Computed values

| Compound | Case | Functional | Remark | Result |
|---|---|---|---|---|
| Ru(0001)-(2×2) with 0.25 ML of O in hcp sites | F atom (bonded to C; one of 6 alike) of intact adsorbed hexafluorobutadiene, adsorbed at a surface density of 0.99 × 10¹⁴ per cm² | PBEsol ΔSCF on r²SCAN+rVV10 geometries | not checked against measurements; at best metastable, as a reacted form is lower; a bond of the surface opens | ΔEB(F 1s) + Φ(adsorbate-free surface), relative to the average over 6 F bonded to C in gaseous C4F6 -3.72 eV |
| OH/H-terminated Ge(100)-(2×1) (one of each per dimer, all OH on the same side of the dimer row) | F atom (bonded to Ge of the surface; one of 2 alike) of reacted F2 (split into 2 × F (on Ge)), adsorbed at a surface density of 0.78 × 10¹⁴ per cm² | PBEsol ΔSCF on r²SCAN+rVV10 geometries | not checked against measurements; other products may be lower | F 1s core-level shift (CLS) from F bonded to F in the free F2 molecule -7.74 eV |
| a-HfO2 functionalized with OH at 6.7 groups/nm² | F atom (in CHF2; bonded to C) of reacted CF2 (turned into CHF2 (with H from the slab, on Hf and O)), adsorbed at a surface density of 0.84 × 10¹⁴ per cm² | r²SCAN ΔSCF on r²SCAN+rVV10 geometries | not checked against measurements; one small patch, and a learned potential made the glass; other products may be lower | F 1s core-level shift (CLS) from the line of F bound to C in gas-phase CF2 -4.03 eV; initial-state contribution to the fluorine 1s chemical shift from fluorine bonded to carbon in CF2 vapour -2.56 eV; screening contribution to the F 1s binding energy shift with respect to F bound to C in gaseous CF2 -1.47 eV |
| ZnO(10-10) (wurtzite, clean surface) | F atom (in F5Mo; bonded to Mo, and to Zn of the surface; F-Mo 2.09 Å, F-surface Zn 1.94 Å) of reacted MoF6 (split into F5MoO (with O from the slab, on Zn) and F (on Zn)), adsorbed at a surface density of 0.75 × 10¹⁴ per cm² | HSE06 ΔSCF on r²SCAN+rVV10 geometries | not checked against measurements; other products may be lower | F 1s core-level shift (CLS) from the line of F bound to Mo in gas-phase MoF6 -3.51 eV |
| adsorbate-free β-Si3N4(0001) | F atom (in C4F5; bonded to C; F-C 1.29 Å; one of 3 alike) of reacted octafluorocyclobutane (split into C4F5 (on N and Si) and 3 × F (on Si)), adsorbed at a surface density of 0.67 × 10¹⁴ per cm² | PBEsol ΔSCF on r²SCAN+rVV10 geometries | not checked against measurements; the surface is metastable, as it has a lower form; other products may be lower | F 1s core-level shift (CLS) from the line of F bound to C in gas-phase C4F8 -0.80 eV |
| hafnon (HfSiO4) | F-for-O substitution neighboring a La-for-Hf substitution, charge 0, atom: F with 1 Si at 1.65 Å, 1 La at 2.40 Å and 1 Hf at 2.43 Å, part of the defect | HSE06 ΔSCF on r²SCAN geometries | such values missed their lab check, which had only other elements | F 1s core-level binding energy shift relative to substitutional F on the O site in charge state +1 -0.36 eV |
| Si(100)-(2×1), with one NH2 and one H on each dimer, and every NH2 on the same side of the row | F atom (bonded to Si of the surface; one of 2 alike) of reacted XeF2 (split into Xe (with no bond to the surface) and 2 × F (on Si)), coverage 0.85 per nm² | r²SCAN ΔSCF on r²SCAN+rVV10 geometries | not checked against measurements; other products may be lower | F 1s core-level shift (CLS) from the line of F bound to Xe in gas-phase XeF2 -1.46 eV; initial-state contribution to the fluorine 1s chemical shift from fluorine bonded to xenon in XeF2 vapour -0.37 eV; screening contribution to the F 1s binding energy shift with respect to F bound to Xe in gaseous XeF2 -1.09 eV |